DFT results

Task: estimate the scalar-relativistic r²SCAN result for a two-atom system of uncharged Na and Zr in free space (lowest-energy state found, separate α and β spatial orbitals) (remark: spin-contaminated, so the true ground state's may differ).
Answer: net number of unpaired electrons at 2.6 Å 3 and net number of unpaired electrons at 2.8 Å 3

Q: What does HSE06 give for migration of the Ga interstitial in monoclinic ZrO2 (path: the lowest for long-range travel within one plane, charge +3) (remark: not checked against measurements)?
A: The diffusion barrier is 2.38 eV.

Task: estimate the transition-state theory on optB88-vdW//r²SCAN+rVV10 result for the reaction MoOCl4 → MoOCl3* + Cl* at a full inhibitor layer of (dimethylamino)trimethylsilane (bound by SiMe3(NMe2) → SiC5H14N* + ½ H2; 2.0 per nm²) on bare W(110) slab (cell footprint 1.48 nm², gas pressure set to 10 Pa) (remark: not checked against measurements; other bonds change too; the inhibitors move aside, over an unknown barrier; the product can fall back, so it assumes a further step that takes 1 s; with estimated vibrations).
Answer: log10 of the net rate per site in s⁻¹ at 250 °C, for this reaction in the absence of competing ones 0.7, log10 of the net rate per site in s⁻¹ at 400 °C, for this reaction in the absence of competing ones 0.6 and log10 of the net rate per site in s⁻¹ at 550 °C, for this reaction in the absence of competing ones 0.5

Task: estimate the LAK on r²SCAN geometries result for an O atom (bonded to 3 In and 1 Ga; 3.03 Å from the defect) at an O vacancy holding one H (charge -1; as H on metal; the missing O was bonded to 2 In and 1 Ga; nearest metals Zn at 1.7 Å, In at 2.0 Å, In at 2.5 Å, Zn at 3.0 Å and Ga at 3.5 Å) in a-InGaZnO4 cooled at a rate of 270 × 10¹² K/s (remark: such values missed their lab check; a learned potential made the glass; it may ionize in a larger cell; metals trap two of the electrons, and in HSE06 such forms are almost never as stable as charge +1).
Answer: ¹⁷O quadrupole coupling C_Q (eQV_zz/h) -2.31 MHz

Q: What does r2SCAN give for N at an interstitial site (N_i) in c-Si (net magnetization 1 μB (q = 0), 0 μB (q = -1), metastable geometry for q = -1) (remark: one charge would lose its carrier to a band)?
A: The mass-weighted lattice relaxation ΔQ between the 0 and -1 charge states is 2.04 amu^½ Å and the maximum displacement of any atom between the q = 0 and q = -1 geometries is 0.26 Å.

Q: What does transition-state theory on r²SCAN+rVV10 give for the reaction SiMe3(NHSiMe3) → hmds* + H* (by N-H scission; SiMe3(NHSiMe3) = hexamethyldisilazane) on bare Cu(111) slab (cell footprint 0.88 nm², gas pressure set to 10 Pa) (remark: this method missed its lab check on sticking probabilities; crowded by its periodic images; with estimated vibrations)?
A: The lg(A/s⁻¹) for the forward reaction of the adsorbed reactant, T = 250 °C is 11.5 and the log10 of the rate constant from the adsorbed state in s⁻¹ at 250 °C is -3.7.

Q: What does PBE0-D3(BJ)//ωB97X-D3(BJ) give for the gas-phase dissociation Ta(NtBu)Cl3 → TaCl3 + NtBu (remark: not checked against measurements; a ground state's spin is unsure)?
A: The BDE at 0 K is 6.17 eV.

Q: What does scalar-relativistic PBE0 give for a two-atom system of uncharged Ne and Mn in free space (lowest state found, impact parameter b = 0, vs. Ecm) (remark: not checked against measurements)?
A: The minimum approach distance at an energy of 1000 eV is 0.4029 Å and the minimum approach distance at an energy of 3000 eV is 0.254 Å.

Task: estimate the r²SCAN+rVV10 result for a Ga dangling bond (backed by three N) near the interface of Al2O3 on Al0.25Ga0.75N(0001) (0.9 Å into the Al0.25Ga0.75N from interface 1, the Ga face, (0001), of Al0.25Ga0.75N against Al2O3, total charge 0, reaction: Ga• + HCl → Ga-Cl + H) (remark: one path at one site in one model; the released atom ends up bonded, not free; not checked against measurements).
Answer: forward energy barrier 0.05 eV, reverse reaction barrier 0.61 eV and energy of the final state relative to the initial state -0.56 eV

Q: What does PBEsol give for a freestanding NW (wire axis ∥ [110], D = 0.74 nm) of Pt (space group Fm-3m, #225) (longitudinal transport at 300 K, 8 atoms per period, from projections onto atom-centered spheres) (remark: functionals differ widely on its moments; another spin state competes)?
A: The proportion of the total ballistic conductance G_bal on atoms with reduced coordination is 84.0 %.

Task: estimate the HSE06 on r²SCAN geometries result for an H atom (neighbours In at 1.80 Å (which has 4 O), In at 2.05 Å (5 O); nearest O at 2.53 and 2.84 Å) at interstitial H (charge -1; as H on metal; nearest metals In at 1.8 Å, In at 2.0 Å, Zn at 3.0 Å, Zn at 3.0 Å and Zn at 3.2 Å) in amorphous In-Ga-Zn oxide (In:Ga:Zn = 1:1:4) (remark: such values missed their lab check, which had only other elements; a learned potential made the glass; usually not the lowest form at this charge; includes a lasting rearrangement of the glass).
Answer: ²H C_Q 0.073 MHz and electric-field-gradient (EFG) asymmetry η 0.06

Task: estimate the transition-state theory on r²SCAN+rVV10 result for the reaction Si-C + CH3OH → Si-OCH3 + H-C of one molecule with one Si-C bond in hydrogenated amorphous silicon carbonitride (a-SiCN:H, 39 at.% H, Si36N22C28H54 cell) (single site selected for a low product, r(Si–C) = 1.89 Å, 1 H + 1 N + 2 C on the attacked Si, 1 H + 3 Si on the leaving C, angles to the bond 90°/110°/146°) (remark: not checked against measurements; the glass is a bond-switching model; no tunnelling or back reaction).
Answer: log10 of the frequency factor in s⁻¹ at 25 °C, zero-point term included 14.0, log₁₀ k (k in s⁻¹, from the reactant complex, 400 °C) -0.4, log10 of the rate in s⁻¹, normalized per bond, at the equilibrium gas loading for 1 bar and 400 °C -3.2, log10 of the frequency factor in s⁻¹ at 400 °C, zero-point term included 12.5, log₁₀ k (k in s⁻¹, from the reactant complex, 900 °C) 4.7 and log10 of the rate in s⁻¹, normalized per bond, at the equilibrium gas loading for 1 bar and 900 °C 0.4

Task: estimate the ωB97M-V//ωB97X-D3(BJ) result for gaseous CH3CH2CH2CH2OCO (remark: not checked against measurements).
Answer: adiabatic IP 6.79 eV

Task: estimate the rev-vdW-DF2 result for substitutional S at a site 4.2 Å below the Ru(0001) surface (remark: this method missed its lab check on pure metals).
Answer: S-for-Ru substitutional energy with μ(S) = E(H2S, gas) − E(H2, gas) and μ(Ru) = E(solid Ru) per atom 1.79 eV

Q: What does TASK give for B on Si's site near the interface of HfO2/SiO2 on Si0.75Ge0.25(001) strained to Si (3.1 Å deep in Si0.75Ge0.25, from interface 1 at its top (001) face bordering SiO2) (remark: one site in one model; shallow levels aren't counted)?
A: The equilibrium defect charge state across the full band gap of Si0.75Ge0.25 is -1 e.

Task: estimate the DLPNO-CCSD(T)/CBS//B3LYP-D4 plus ωB97M-V/SMD solvation with no outer waters and a literature proton hydration energy result for the aqueous equilibrium [SnCl(OH)5]²⁻ + Cl⁻ + H⁺ ⇌ [SnCl2(OH)4]²⁻ + H2O (remark: not checked against measurements, and ωB97M-V/SMD's mean absolute error on binding constants is 8.1 log units).
Answer: decadic logarithm of Keq at 25 °C 15.0

Task: estimate the PBEsol result for Ruddlesden-Popper Sr4Ti3O10 with 2 Al for Ti and 1 O vacancy in 2 formula units (lowest arrangement found, stress-free, space group Amm2) (remark: not checked against measurements).
Answer: wavenumber of the lowest-lying optic mode at the Brillouin-zone centre (33-atom cell, no LO–TO splitting) 32 cm^-1 and frequency of the highest zone-center optical mode (33 atoms per cell, no LO/TO splitting) 856 cm^-1

Q: What does RPBE ΔSCF on r²SCAN+rVV10 geometries give for an N atom (in NH2; bonded to 2 H, and to 2 Ir of the surface) of the adsorbed product of the step NH3 → NH2* + H* (NH3 dissociates at a bond to H) on Ir(111) (clean surface) (surface concentration Γ = 0.98 nm⁻²) (remark: not checked against measurements; the product may have lower forms)?
A: The ΔEB(N 1s) relative to N bound to 3 H in NH3(g), with the adsorbate-free work function φ added to the Fermi-referenced EB is -1.70 eV.

Task: estimate the RPBE on rescaled r²SCAN geometries result for the complex of substitutional Cu_Al with off-centre S_Al in Al (space group Fm-3m, #225) (supercell size: 108 sites) (remark: the same calculation in r2SCAN missed its lab check on indium's pairs in Cu and Ag; takes r2SCAN's k-mesh correction, which is too large for this functional; may include binding to the vacancy beside S; may not be converged with the k-mesh).
Answer: maximum binding energy among the configurations examined (attraction positive) 0.096 eV

Q: What does PBEsol give for the band of the Mo-C stretch of C bonded to Mo and O (one mode per cell) at the reacting site after the step Mo(CO)6 → Mo(CO)5* + CO on (-111) facet of monoclinic HfO2 hydroxylated to 2.3 terminal and 2.3 bridging OH sites per nm² (supercell cross-section 1.3 nm²) (remark: the product may have lower forms)?
A: The d_avg of the bonds involved in the stretching mode is 1.963 Å.

Q: What does LC-ωPBE-D3(BJ)/SMD//B3LYP-D4 with no outer waters give for the aqueous conversion of [Cu(OH)(H2O)5]⁺ (octahedral, doublet) to [Cu(OH)(H2O)4]⁺ (square pyramidal, doublet) (water in the balanced reaction taken as liquid) (remark: not checked against measurements)?
A: The standard Gibbs energy difference (products − reactants) at 25 °C is -4.8 kJ mol⁻¹.

Q: What does rev-vdW-DF2 give for Ni/Si-terminated NiSi(111): SiCl2OC(CH3)(CHC(CH3)(O))* -> acac* + SiCl2* (acac: acetylacetonate)?
A: The r(O···Si) of the scissile bond in the transition structure is 1.85 Å, the TS imaginary mode frequency with a frozen slab (absolute value) is 77 cm^-1, the transition-state net Bader charge of the adsorbate is -1.93 e and the ΔZPE‡ (forward) is -0.05 eV.

Task: estimate the LDA result for polar orthorhombic (Pca21) ZrO2 with La on 3.12% of the cation sites and F on 1.56% of the anion sites (unstressed, one Zr31LaO63F SQS, +P to −P along the lowest unconstrained path located, 32 f.u. switched) (remark: not checked against measurements; its saddle is one of uniform reversal).
Answer: ferroelectric switching barrier 32.4 meV per formula unit

Task: estimate the harmonic transition-state theory on r²SCAN+rVV10//rev-vdW-DF2 result for CHNH* → HCN* + H* on the Si-terminated CoSi2(111) surface (remark: the same calculation in rev-vdW-DF2 missed its lab check on barriers).
Answer: log10 of the rate constant of the forward reaction in s⁻¹ at 200 °C -1.1, log10 of the rate constant of the forward reaction in s⁻¹ at 300 °C 1.4, log10 of the rate constant of the forward reaction in s⁻¹ at 400 °C 3.2 and log10 kb (s⁻¹ per site, unit coverages) at 300 °C 1.7